According to DFT (PBEsol), NiFe (P4/nmm) (remark: doubtful) has a spin polarization near the Fermi level of -24.48 %. According to EV93, a (010) slab of K2Ni3S4 (Fddd) (5.0 Å thick layer) has an ionization energy of 3.22 eV. According to MACE-MPA-0 (machine-learned potential), Ti3Pd4In2 (P-3m1) has a frequency of the lowest Γ-point optical mode (negative values denote imaginary frequencies) of 60.12 cm-1. According to TM, a (110) slab of HfAu5 (C2/m) (14.4 Å thick layer) has a DOS within ~0.2 eV of EF of 0.426 states/eV per atom. According to DFT (r2SCAN), Pb_Nb in Ba2LaNbO6 (C2/m) (1 of 4 replaced) has an energy of substitution of 9.01 eV. At the hybrid DFT (HSE06) level, a neutral N vacancy (site 3 of 4) in V3Mo5N8 (P2/m) (32-atom cell) shows a DOS within ~0.4 eV of EF of 0.293 states/eV per atom. At the r2SCAN+rVV10 level, V_Co (q = 0) (next to 8 Co, 1 Mo and 3 Ta) in Ta2MoCo9 (P-3m1) (36-atom simulation cell) shows a DOS within ~0.4 eV of EF of 0.790 states/eV per atom. According to r2SCAN+rVV10, HfZrNb2Se6Te2 (Pm) has a volumetric mass density of 6.618 g cm⁻³, an average nearest-neighbor distance of 2.658 Å, a lattice parameter along the a axis of 6.359 Å, a length of lattice vector b of 3.664 Å, a lattice constant c of 12.76 Å and a ∠(a, c) of the conventional cell of 90.10 degrees. According to DFT (PBEsol), Ge_Ir (q = 0) (10-fold site) in Ir5Ge7 (I4mm) (supercell size: 36 atoms, chemical potential limit: Ge-rich) has an energy of formation of 0.36 eV. At the AM05 level, Cs_K in ordered K0.5Na0.5TaO3 (Fm-3m) (1 of 4 replaced) shows a calculated widest DOS gap near the Fermi level EF of 2.127 eV and a calculated E_LUMO − E_HOMO of 2.127 eV. At the hybrid DFT (HSE06) level, Rb2FeI4 (P21) (remark: doubtful) shows a calculated widest DOS gap near the Fermi level EF of 3.378 eV. At the DFT (r2SCAN) level, Sn_In (site 2 of 2) in In2GaAs3 (R3) (1 of 8 replaced) shows a lattice parameter along the a axis of 7.325 Å, a lattice constant c of 20.71 Å, an average bond length at the dopant site (4 nearest neighbors) of 2.728 Å and a relative change in volume per atom of 0.905 %. According to DFT (r2SCAN), ordered In0.75Al0.25As (Amm2) has a calculated widest DOS gap near the Fermi level EF of 0.571 eV and a calculated E_LUMO − E_HOMO of 0.571 eV. At the DFT (r2SCAN) level, Mg substituting for Ag in AgGa6Sn (P4/mmm) (1 in 4) shows a lattice parameter along the a axis of 4.313 Å, a lattice constant c of 8.230 Å, an average bond length at the dopant site (12 nearest neighbors) of 2.976 Å and a relative change in volume per atom of 0.413 %. According to MS2, Sr8SnPbO12 (R-3) has an electron effective mass of 0.46 mₑ. At the DFT (PBEsol) level, a (10-10) slab of LiLaAg2P2 (P-3m1) (14.8 Å thick layer) (remark: doubtful: the gap is so narrow that the bands may be crossed or inverted) shows a calculated smallest direct gap of 0.158 eV. According to DFT (PBEsol), F substituting for O (next to 1 Hf and 2 Zr) in HfZr2TiO8 (C2/m) (1 in 24) (remark: doubtful: the cell isn't fully relaxed) has a total spin magnetic moment of the cell of 1 μ_B and a largest single-site spin moment (m_max) of 0.237 μ_B. According to hybrid DFT (HSE06), Ge_Nb (q = 0) in NbRu3Ge2 (P4/mmm) (24-atom simulation cell) has a DOS within ~0.4 eV of EF of 0.303 states/eV per atom. According to PET-OMAD-S (machine-learned potential), a (110) slab of Pb2CdSnTe4 (P4mm) (15.8 Å thick layer) has a surface energy of 0.19 J/m2. According to DFT (r2SCAN), a (11-20) slab of RbCdInCl6 (P312) (6.7 Å thick layer) has a conduction band minimum below the vacuum level of 3.89 eV. According to HSE12s, a (100) slab of GdCuS2 (P2_1/c) (12.5 Å thick layer) has a calculated VBM–CBM gap of 1.82 eV. At the r2SCAN+rVV10 level, V_Co (q = 0) (next to 12 Co, 3 Mo and 1 Ta) in Ta2MoCo8Ni (P3m1) (36-atom host supercell, chemical potentials taken from the elemental phases) shows an energy of formation of 2.48 eV. According to hybrid DFT (HSE06), a neutral Mg vacancy (site 3 of 3) in Ca6Mg5Al (C2/m) (24-atom cell, from the pure elements) (remark: doubtful: it includes the strain energy of another functional's geometry) has an energy of formation of 0.58 eV. According to r2SCAN+D3(BJ)-ATM, a neutral Pd vacancy (site 2 of 7) in Pd13In3 (Amm2) (32-atom cell) has a DOS within ~0.4 eV of EF of 0.764 states/eV per atom.